First-principles data

- wurtzite AlN [P63mc], C on N's site, charge -1, no free-carrier scattering, 1e20 defects/cm³, averaged over directions: HSE06 (partly with r²SCAN force constants) + T-matrix and Boltzmann transport (remark: the same calculation in r2SCAN missed its lab check on dopants that give free carriers; the defect's scattering is probably a little low; the change in the bonds probably reaches beyond the atoms calculated) lattice thermal conductivity at 300 K (free paths limited by boundaries to 20 nm) 34.9 W/(m K), lattice thermal conductivity at 300 K (free paths limited by boundaries to 100 nm) 92.2 W/(m K), lattice thermal conductivity at 300 K (free paths limited by boundaries to 1000 nm) 194 W/(m K)
- 4H-silicon carbide, Zr incorporated on the Si sublattice, 4H phase, k-type Si position, uncharged, defect conc. 1E20/cm3, directional avg.: HSE06 (partly with r²SCAN force constants) + T-matrix and Boltzmann transport (remark: the same calculation in r2SCAN missed its lab check; from a small supercell, whose images affect the defect strongly) lattice thermal conductivity at 300 K (with only the defect's mass change) 208 W/(m K), lattice thermal conductivity at 300 K (with only the defect's force-constant change) 239 W/(m K)
- corundum (alumina), As incorporated on the O sublattice, defect charge +5, off-center As resembling an interstitial next to a vacancy, scattering by free carriers excluded, 1e20 defects per cm³, mean over crystal directions: HSE06 (partly with r²SCAN force constants) + T-matrix and Boltzmann transport (remark: the same calculation in r2SCAN missed its lab check on dopants that give free carriers; the defect's scattering is probably a little low; rough, as an atom is too loosely held to be harmonic) lattice thermal conductivity at 300 K (free paths limited by boundaries to 20 nm) 8.75 W/(m K), lattice thermal conductivity at 300 K (free paths limited by boundaries to 100 nm) 12.4 W/(m K), lattice thermal conductivity at 300 K (free paths limited by boundaries to 1000 nm) 16.3 W/(m K)
- rhombohedral indium gallium zinc oxide (ZnInGaO4) [R3m], Li incorporated on the In sublattice, ordered approximant, -2 charged defect, excl. free-carrier scattering, directional avg.: PBEsol (partly with r²SCAN force constants) + T-matrix and Boltzmann transport (remark: the same calculation in r2SCAN missed its lab check on dopants that give free carriers; the defect's scattering is probably a little low; the real, disordered material conducts heat much less well; rough, as an atom is too loosely held to be harmonic) lattice thermal conductivity at 300 K (1e17 defects/cm³) 23.2 W/(m K), lattice thermal conductivity at 300 K (1e18 defects/cm³) 23.1 W/(m K), lattice thermal conductivity at 300 K (1e19 defects/cm³) 22.5 W/(m K), lattice thermal conductivity at 300 K (1e20 defects/cm³) 18.4 W/(m K), lattice thermal conductivity at 300 K (1e21 defects/cm³) 9.46 W/(m K)
- cubic carbon (C) [Fd-3m], interstitial Fe, q = -2, no scattering by free electrons or holes: r²SCAN + T-matrix and Boltzmann transport (remark: this method missed its lab check on dopants that give free carriers; rough, as it's largely extrapolated to long waves) lattice thermal conductivity at 300 K (1e21 defects/cm³) 135 W/(m K)
- corundum-type gallium oxide, N incorporated on the O sublattice, net charge -1 per defect, number density 1 x 10^20/cm^3, scattering by free charge carriers excluded: r²SCAN + T-matrix and Boltzmann transport (remark: this method missed its lab check on dopants that give free carriers; the defect's scattering is probably a little low) lattice thermal conductivity at 300 K (perpendicular to c) 15.7 W/(m K), lattice thermal conductivity at 300 K (along c) 16.6 W/(m K)
- zinc-blende GaAs [F-43m], interstitial O, neutral: r²SCAN + T-matrix and Boltzmann transport (remark: this method missed its lab check; rough, as an atom is too loosely held to be harmonic; its structure depends on the supercell's size) lattice thermal conductivity at 300 K (1e17 defects/cm³) 42.5 W/(m K), lattice thermal conductivity at 300 K (1e18 defects/cm³) 42.3 W/(m K), lattice thermal conductivity at 300 K (1e19 defects/cm³) 40.3 W/(m K), lattice thermal conductivity at 300 K (1e20 defects/cm³) 29.9 W/(m K), lattice thermal conductivity at 300 K (1e21 defects/cm³) 12.9 W/(m K)